Simulation summary

* GaSb (gallium(III) antimonide) (F4̄3m), Be interstitial at the Sb-core 90° Shockley partial dislocation, Burgers vector 1/6⟨112⟩, line along ⟨110⟩, glide plane (111), core structure: glide set, with the double-period reconstruction, one defect per 17.3 Å of line: DFT (r2SCAN) (remark: this method missed its lab check in Si; the core shifts or is rebuilt, so it depends on the defects' spacing; includes the potential of a charged line, which depends on the cell) E_b to the dislocation (E_b > 0 attractive), E_F at midgap, q_core = -2, q_bulk = 0 1.31 eV
* Nb (columbium) (Im3̄m), S_i at the pure screw dislocation, b = (1/2)⟨111⟩,, b = 1/2⟨111⟩, ξ ∥ ⟨111⟩, defect repeated periodically every 8.5 Å along the line: RPBE on PBEsol geometries (remark: the same calculation in r2SCAN missed its lab check in other metals) segregation energy to the dislocation, sign chosen so that positive means attraction 0.54 eV
* GaAs (gallium monoarsenide) (F4̄3m), Mn-on-Ga substitution at the As-core perfect 60° dislocation, Burgers vector 1/2⟨110⟩, line along ⟨110⟩, glide plane (111), core structure: glide set, with a 5/7 ring and a single period, one defect per 16.0 Å of line: DFT (r2SCAN) (remark: this method missed its lab check in Si; includes the potential of a charged line, which depends on the cell) binding energy to the dislocation in charge state -1 (positive = attractive) 0.55 eV, binding energy to the dislocation in charge state +1 (positive = attractive) 0.79 eV
* C (carbon) (Fd3̄m), V_C at the core of an interstitial Frank partial dislocation, Burgers vector 1/3⟨111⟩, line along ⟨110⟩, fault plane (111), core structure: 5/7 ring, with every atom fourfold, one defect per 10.1 Å of line: DFT (r2SCAN) (remark: this method missed its lab check in Si) E_b to the dislocation (E_b > 0 attractive), E_F at midgap, q_core = 0, q_bulk = -1 6.22 eV, binding energy to the dislocation in charge state 0 (positive = attractive) 6.60 eV, binding energy to the dislocation in charge state -1 (positive = attractive) 5.43 eV
* SiC (P63mc), Mg on Si's site at the Si core of the basal 30° Shockley partial, 4H polytype, Burgers vector 1/3⟨1-100⟩, line along ⟨11-20⟩, glide plane (0001), core structure: glide set, with its core atoms paired along the line, one defect per 12.3 Å of line: HSE06 on r2SCAN geometries (remark: the same calculation in r2SCAN missed its lab check in Si) E_b to the dislocation (E_b > 0 attractive), E_F at midgap, q_core = 0, q_bulk = -2 1.58 eV, binding energy to the dislocation in charge state 0 (positive = attractive) 2.89 eV, binding energy to the dislocation in charge state -2 (positive = attractive) 0.77 eV
* Pt (platinum) (Fm3̄m), substitutional Bi on the Pt site at the 1/2⟨110⟩ 60° dislocation, slip vector 1/2⟨110⟩ on (111), line sense along ⟨110⟩, one defect per 8.3 Å of dislocation length: DFT (PBEsol) (remark: the same calculation in r2SCAN missed its lab check in other metals) segregation energy to the dislocation, sign chosen so that positive means attraction 1.11 eV
* GaP (F-43m), In on Ga's site at the P core of the 90° Shockley partial, Burgers vector 1/6⟨112⟩, line along ⟨110⟩, glide plane (111), core structure: glide set, with the double-period reconstruction, one defect per 15.4 Å of line: DFT (r2SCAN) (remark: this method missed its lab check in Si; the core shifts or is rebuilt, so it depends on the defects' spacing; includes the potential of a charged line, which depends on the cell) defect–dislocation interaction energy, attraction counted as positive, Fermi energy 0.45 eV above the valence band edge 0.35 eV, defect–dislocation interaction energy, attraction counted as positive, Fermi energy 1.15 eV above the valence band edge 1.17 eV
* ZnSe (zinc monoselenide) (F4̄3m), Cu_Zn at the Se core of the 30° Shockley partial dislocation, Burgers vector 1/6⟨112⟩ on the (111) glide plane, line ∥ ⟨110⟩, lowest core energy found, defect spacing 16.0 Å along the line: DFT (r2SCAN) (remark: this method missed its lab check in Si; the core shifts or is rebuilt, so it depends on the defects' spacing; includes the potential of a charged line, which depends on the cell) binding energy to the dislocation in charge state +1 (positive = attractive) 1.28 eV, binding energy to the dislocation in charge state -1 (positive = attractive) -0.22 eV
* Si (elemental silicon) (Fd3̄m), Se dopant on the Si lattice site at the Shockley partial with 30° between its line and Burgers vector, Burgers vector 1/6⟨112⟩, line along ⟨110⟩, glide plane (111), core structure: glide set, with its core atoms paired along the line, one defect per 15.4 Å of line: DFT (r2SCAN) (remark: this method missed its lab check) E_b to the dislocation (E_b > 0 attractive), E_F at midgap, q_core = 0, q_bulk = +1 0.76 eV, binding energy to the dislocation in charge state +1 (positive = attractive) 0.64 eV, binding energy to the dislocation in charge state 0 (positive = attractive) 0.95 eV
* AlAs (F-43m), interstitial Zn at the Al core of the 30° Shockley partial, Burgers vector 1/6⟨112⟩, line along ⟨110⟩, glide plane (111), core structure: glide set, with its core atoms paired along the line, one defect per 16.1 Å of line: DFT (r2SCAN) (remark: this method missed its lab check in Si; includes the potential of a charged line, which depends on the cell) defect–dislocation interaction energy, attraction counted as positive, Fermi energy 0.69 eV above the valence band edge 1.12 eV, defect–dislocation interaction energy, attraction counted as positive, Fermi energy 1.4 eV above the valence band edge 0.94 eV